DFT results

one Cr atom on free-standing monolayer 1H-MoSe2 with O in place of one Se of the upper face (where it lands from above) was studied in r2SCAN+rVV10, where its q_Bader(Cr) equals 0.70 e, its atomic moment of chromium by Hirshfeld analysis equals 4.70 Bohr magnetons, its total magnetization equals 6 Bohr magnetons, its nearest-neighbour Cr–O distance equals 2.05 angstrom, its nearest-neighbour Cr–Se distance equals 2.66 angstrom and its nearest-neighbour Cr–Mo distance equals 2.98 angstrom.

Within scalar-relativistic PBE0, a two-atom system of uncharged O and Hf in free space (lowest state found, referenced to the free atoms) (remark: not checked against measurements; lacks spin-orbit coupling, which matters here) is found to have an energy relative to the separated atoms at R = 1.4 Å of -3.816 eV and an energy relative to the separated atoms at R = 1.5 Å of -6.587 eV.

Within HSE06 on r2SCAN geometries, a Ga atom (bonded to 4 O; 3.05 Å from the defect) at an O vacancy (charge +2; the missing O was bonded to 2 In and 1 Ga; nearest metals In at 2.4 Å, In at 2.5 Å, Ga at 2.9 Å, Ga at 3.0 Å and Zn at 3.1 Å) in underdense amorphous InGaZnO4 of density 5.53 g/cm³ (remark: such values missed their lab check; a learned potential made the glass) is found to have a ⁷¹Ga quadrupolar coupling constant C_Q of -16.2 MHz.

Within r2SCAN + a Boltzmann size-effect model, cubic In2LiRu in Fm-3m ((111) surface orientation, [10-1] transport direction, no grain boundaries, purely diffuse surface scattering) (remark: not checked against measurements; its bulk resistivity comes from a calculation that missed its lab check) is found to have a resistivity of a 5 nm wide square wire at 295 K of 29.9 micro-ohm cm, a resistivity of a 10 nm wide square wire at 295 K of 20.5 micro-ohm cm and a resistivity of a 20 nm wide square wire at 295 K of 15.7 micro-ohm cm.

Within DFT-LDA, a single layer of SnS-type SnS (at +4% strain along the zigzag axis with the other axis held, in a form with no polar shift, on the polar form's lattice) (remark: not checked against measurements; the polar form is unstable) is found to have a relative energy (polar phase set to zero) of 2.56 meV per 4-atom cell.

gaseous WO2S⁻ (doublet, anion of: dioxosulfidotungsten) was studied in ωB97X-D3(BJ), where its center-to-ligand W-O separation equals 1.737 angstrom, its W–S interatomic distance equals 2.201 angstrom, its O–W–O valence angle equals 116 degrees and its O–W–S angle equals 120 degrees.

Within RPBE//rev-vdW-DF2, atomic N adsorbed on Rh(211) (remark: the same calculation in rev-vdW-DF2 missed its lab check) is found to have an energy of formation from NH3(g) and H2(g) of 0.58 eV.

An N atom (in C7H18NSi, which has no bond to the surface; bonded to H, 2 C and Si; donating an H bond to O) of reacted trimethyl(pyrrolidino)silane (turned into C7H18NSi (with H from the slab, with no bond to the surface)) on O/TiN(111) (1 ML in bulk-continuation N sites, 1/3 of the O present as OH) (at a coverage of 1.08/nm²) was studied in r2SCAN on r2SCAN+rVV10 geometries (remark: an idealized termination; other products may be lower), where its initial-state Bader charge of N (no core hole) equals -1.42 e.

interstitial N at the Σ3 (112)[1-10] symmetric tilt grain boundary in CsCl-type RuAl (4.59 solute atoms per nm²) was studied in PBEsol + Landauer transport (remark: the same calculation in r2SCAN missed its lab check on pure metals' clean boundaries), where its increase in resistance-area product over the clean boundary equals 1.26 fΩ m², its RA equals 1.88 fΩ m², its R̄ equals 72.0 % and its Landauer–Büttiker conductance per unit area equals 0.3829 ×10¹⁵ S/m².

Within r2SCAN+rVV10, the reaction N-SiH2I* + NH3 → N-SiH2(NH2)* + HI (co-reactant's ligand exchange; following N-H* + SiH2I2 → N-SiH2I* + HI; the grafted Si is bonded to one NH of the surface) on beta-Si3N4 (0001) surface, 6.0 NH2/nm² + 6.0 NH/nm² (surface supercell of 1.50 nm²) is found to have a zero-point energy correction to the activation energy from the adsorbed state of 0.04 eV, a zero-point energy correction to the transition-state energy relative to the separated reactants of 0.10 eV, a zero-point energy correction to the adsorption energy before reaction of 0.07 eV and a zero-point energy correction to the reaction energy from the separated reactants to the separated products of -0.09 eV.

Cl2 on mono-Cl-terminated Si(100)-(2×1), both dimer atoms carrying one Cl each (coverage 0.85 per nm², reacted: split into 2 × Cl (on Si), 1 Cl-Cl bond opened) was studied in r2SCAN+rVV10 (remark: not checked against measurements; other products may be lower), where its reactive chemisorption energy, gas-phase reference (negative = exothermic) equals -1.62 eV.

CH3O adsorbed on Ni-terminated δ-Ni2Si(100) (axes b < a < c) (A = 1.05 nm²) was studied in rev-vdW-DF2 (remark: not checked against measurements; the surface itself rearranges), where its adsorbate formation energy, averaged over all adsorbates at 8.6/nm², with respect to CH4(g), H2O(g) and H2(g) equals 0.69 eV and its adsorbate formation energy, averaged over all adsorbates at 9.6/nm², with respect to CH4(g), H2O(g) and H2(g) equals 0.78 eV.

Within B2GP-PLYP-D3(BJ)//ωB97X-D3(BJ), the gas-phase dissociation MoO2Et → MoO2 + C2H5 (remark: not checked against measurements) is found to have a bond dissociation energy (BDE) at 0 K of 3.13 eV.

A substitutional Cl atom (Cl(C)) in cubic diamond (C) (charge +1, spin 1, about C2v symmetry, nucleus: C with 3 C at 1.48 Å and 1 Cl at 2.03 Å, with the most spin, mean of 2 alike) was studied in HSE06 hybrid DFT, where its carbon-13 contact hyperfine coupling equals 62.8 MHz, its b(¹³C) (where A∥ = a + 2b) equals 38.5 MHz, its integrated spin magnetization in the atom's Voronoi volume equals 0.613 electrons, its s contribution to the site's PAW-sphere spin magnetisation equals 0.031 electrons and its atomic p spin population ρ_p (PAW sphere) equals 0.412 electrons.

Ag on Ga's site in beta-Ga2O3 in C2/m (on the Ga site with 6 O neighbours at a mean 2.00 Å, net spin 1 μB at charge +1 and 2 μB at charge 0) was studied in HISS (remark: such values missed their lab check), where its vertical emission energy for radiative capture of an electron by the defect in charge state +1 equals 2.84 eV and its E_opt (vertical), electron photoionization to the conduction band from charge 0 equals 5.04 eV.

An inhibitor layer of imidazole (bound by imidazole + OH* → C3H3N2* + H2O) on a-HfO2 (6.7 OH/nm²) (1.19 nm² surface unit cell, packing density 0.8 molecules/nm²) was studied in r2SCAN+rVV10 (remark: one patch of a glass that a learned potential made), where its vacuum-aligned highest occupied level of the slab equals -5.75 eV and its conduction band minimum of the slab relative to vacuum equals -1.81 eV.